r2SCAN gives CuMgAuO$_{4}$ in No. 74 an E(VB) − E(VB−1) of 0.32 eV.

r2SCAN+U gives PbCu2F6 in C2/m an avg. Bader vol. (Pb) of 22.2 Å3, an avg. Bader vol. (Cu) of 9.1 Å3 and an avg. Bader vol. (F) of 14.9 Å3.

r2SCAN predicts that TiRh$_{5}$Al$_{4}$ in No. 123 has a partial DOS of Ti 3d states at E$_{F}$ per eV and Ti atom of 1.19, a partial DOS of Rh 4d states at E$_{F}$ per eV and Rh atom of 0.31 and a partial DOS of Al 3p states at E$_{F}$ per eV and Al atom of 0.11.

r2SCAN+U gives CrVO$_{4}$ in No. 31 a number of 3d electrons per chromium atom in filled states of 4.0, a normalized first moment of the occupied Cr 3d projected density of states about the VBM of -2.88 eV, a number of 3d electrons per vanadium atom in filled states of 2.8, a normalized first moment of the occupied V 3d projected density of states about the VBM of -4.80 eV, a number of 2p electrons per oxygen atom in filled states of 4.8 and a normalized first moment of the occupied O 2p projected density of states about the VBM of -4.04 eV.

r2SCAN predicts that SrIr2Al3 in Cmcm has an incompressibility of 111 GPa.

r2SCAN+rVV10 predicts that CsPbBrCl$_{2}$ in No. 127 has an average Cs Bader charge of 0.88 e, an average Pb Bader charge of 1.28 e, an average Br Bader charge of -0.70 e and an average Cl Bader charge of -0.73 e.

r2SCAN predicts that Cu2CdGeSe2S2 in C2 has a single-crystal elastic constant C46 of -1.0 GPa.

r2SCAN gives Ba$_{3}$InHf$_{2}$O$_{9}$ in No. 164 a partial DOS of Ba 5d states at E$_{F}$ per eV and Ba atom of 0.034, a partial DOS of In 5s states at E$_{F}$ per eV and In atom of 0.001, a partial DOS of In 5p states at E$_{F}$ per eV and In atom of 0.011, a partial DOS of Hf 5d states at E$_{F}$ per eV and Hf atom of 0.012 and a partial DOS of O 2p states at E$_{F}$ per eV and O atom of 0.80.

r2SCAN+U+rVV10 shifted to the HSE06 gap predicts that Rb$_{2}$MnSnI$_{6}$ in No. 148 has a computed energy difference ΔE (absorption onset minus band gap) of 0.25 eV, a direct absorption onset at α = 10 μm⁻¹ of 2.90 eV, an absorption coefficient at 589 nm from direct transitions of 0.00 per μm and an ideal solar cell efficiency η (thickness L = 0.5 μm, direct absorption) of 8.9 %.

r2SCAN gives Sr2GdOsO6 in P21/c an E_above_hull of 0.0 meV atom⁻¹, an atomization energy per atom of 5.98 eV per atom, a calculated density of 7.30 g/cc and a DFT+SOC formation energy of -2.705 eV per atom.

r2SCAN gives the 119Sn Mössbauer parameters of Ag$_{4}$ZnSn in No. 123 a tin isomer shift referenced to SnO$_{2}$ or CaSnO$_{3}$ of 2.52 mm/s and a quadrupole splitting (QS) at the Sn site of -0.05 mm/s.

r2SCAN gives Y$_{5}$In$_{2}$O$_{2}$ in No. 74 an atomic volume of 24 A^3/atom.

r2SCAN+U predicts that CuCo$_{3}$(PO$_{4}$)$_{4}$ in No. 6 has a single-crystal elastic constant C44 of 50.4 GPa, a single-crystal elastic constant C55 of 46.9 GPa, a single-crystal elastic constant C66 of 34.7 GPa, a single-crystal elastic constant C15 of 5.3 GPa, a single-crystal elastic constant C25 of 0.9 GPa and a single-crystal elastic constant C35 of 10.4 GPa.

r2SCAN gives MgNiCu$_{4}$Zn$_{2}$ in No. 123 a spectral width of the indefinite-permittivity range of 0.00 eV and an average imaginary part of the interband relative permittivity (800–2500 nm) of 23.

r2SCAN gives Ba$_{4}$CaZr$_{5}$O$_{15}$ in No. 121 an E_above_hull of 29 meV atom⁻¹, an atomization energy per atom of 6.82 eV per atom and a calculated density of 5.88 g/cc.

r2SCAN gives Zr$_{2}$AgZn in No. 123 a V$_{zz}$ at the Zn nucleus of -2.18 ×10²¹ V/m², an EFG asymmetry parameter η at the Zn site of 0.00, a Zn quadrupolar coupling constant C$_{Q}$ (absolute value) of 6.44 MHz and a highest pure quadrupole resonance frequency of zinc of 1.93 MHz.

r2SCAN+rVV10 predicts that Pd$_{2}$RhSe$_{6}$ in No. 12 has an average Pd Bader charge of 0.29 e, an average Rh Bader charge of 0.33 e and an average Se Bader charge of -0.15 e.

r2SCAN gives Ti$_{2}$IrAl in No. 216 a reflectance (λ = 450 nm) of 51 %, a reflectance (λ = 550 nm) of 60 %, a reflectance (λ = 633 nm) of 56 % and a reflectance (λ = 650 nm) of 56 %.

r2SCAN+rVV10 gives YAgBi$_{2}$ in No. 129 a shear elastic modulus of 27.2 GPa, a Young's modulus of 71.7 GPa, a Poisson's ratio of 0.32, a calculated density of 9.84 g/cc, a bulk modulus B of 64.6 GPa and a universal anisotropy index A^U of 0.65.

r2SCAN predicts that TiFe$_{4}$Ir in No. 216 has an electronic density of states N(E$_{F}$) with SO coupling of 0.82 per eV per atom and a spin-orbit-corrected cohesive energy E$_{coh}$ of 5.11 eV per atom.

r2SCAN predicts that SrPtAuSb2 in P21/m has a spectral width of the indefinite-permittivity range of 0.00 eV and an average imaginary part of the interband relative permittivity (800–2500 nm) of 32.

r2SCAN predicts that Sr2CoO4 in I4/mmm has an average spin moment per Co atom including induced moments of 2.3 Bohr magnetons.

r2SCAN with spin–orbit coupling gives PdCr(NH3)4O4 in I41/amd a r²SCAN energy gap with spin-orbit interaction of 2.64 eV.

r2SCAN with spin–orbit coupling predicts that Rb$_{2}$CaH$_{2}$Cl$_{2}$ in No. 139 has a valence-band spin splitting of 0.00 meV, a spin-splitting coefficient α$_{VB}$ of 0.00 eV Å, a conduction-band spin splitting of 0.00 meV and a CB spin-splitting coefficient α of 0.00 eV Å.